DFT results

O interstitial in 3:2:1 (In:Ga:Zn) amorphous In-Ga-Zn oxide (at a site where it rests at charge 0 as a peroxide ion, with O bonded to In at 2.14 Å, In at 2.14 Å, and O bonded to Zn at 1.96 Å, In at 2.24 Å, Zn at 2.30 Å, Fermi level at the conduction band minimum, against ½O2) was studied in HSE06 (remark: a learned potential made the glass; not checked against measurements, and a related check on crystals missed; one site in one model), where its formation energy (charge 0) equals 1.21 eV and its formation energy (charge -2) equals -0.91 eV.
Within CCSD(T)//ωB97X-D3(BJ), the gas-phase dissociation GeHMe2 → GeMe2 + H (remark: not checked against measurements; a structure keeps a stray imaginary mode) is found to have a bond dissociation energy at 0 K of 2.30 eV.